Compound; Symmetry; Case; Theory; Remark; Result
Ti4Nb4Mo7Pb; Cmmm, #65; intermediate pair configuration; r2SCAN+SOC; -; DOS near EF (about ±0.4 eV) 0.922 states/eV per atom
La2SSe2; Cmcm, #63; -; DFT (PBEsol); -; ΔEf -2.07 eV per atom
TaTi2Si3; P2/m, #10; (1 0 0) facet, 8.4 Å thick film; r2SCAN+SOC; -; DOS near EF (about ±0.2 eV) 0.692 states/eV per atom
In3AlN2As2; Pm, #6; As_Al[0] (4-fold site), 32-atom supercell, referenced to the pure elements; DFT (LDA); doubtful: it includes the strain energy of another functional's geometry; E_f 2.17 eV
Mo2SSe2Te; -; freestanding sheet; DFT (r2SCAN); -; "computed largest spacing between adjacent energy levels near the Fermi level 1.446 eV; computed HOMO-LUMO energy gap ΔEHL 1.446 eV"
Ti3SnC; P4/mbm, #127; (1 0 0) facet, 11.8 Å thick film; DFT (r2SCAN); -; DOS near EF (about ±0.2 eV) 0.949 states/eV per atom
MnAu5Zn2; Pbam, #55; -; DFT (r2SCAN); -; "lattice parameter a 5.643 Å; cell length b 11.24 Å; c-axis lattice parameter 4.128 Å"
BaAuZnIn; R3m; (11-20) surface, 4.5 Å film; DFT (r2SCAN); -; electron affinity 3.31 eV
Mg4Ta3TiN8; R-3m, #166; -; hybrid DFT (HSE06); -; DOS near EF (about ±0.4 eV) 0.212 states/eV per atom
Ba2TiSe4; -; (100)-cut slab, slab thickness of about 7 Å, indexed in the ordered cell, Se atoms nearest the surface replaced with S; DFT (r2SCAN); doubtful: the smearing may have much effect on the result; computed lowest direct bandgap 0.423 eV
HgZn2S3; P3m1, #156; -; TM; -; orientationally averaged effective hole mass (harmonic average) 0.327 m0
SiTe; R-3m; Ni substituting for Si, 1 in 14; rVV10; -; energy of substitution -0.03 eV